{"compound": "CsAsSO6", "space_group": "No. 11", "method": "r²SCAN+rVV10", "G-modulus [GPa]": 22, "tensile modulus [GPa]": 54}
{"compound": "Ag17Te2", "space_group": "No. 2", "method": "r²SCAN+rVV10", "G-modulus [GPa]": 24, "tensile modulus [GPa]": 65}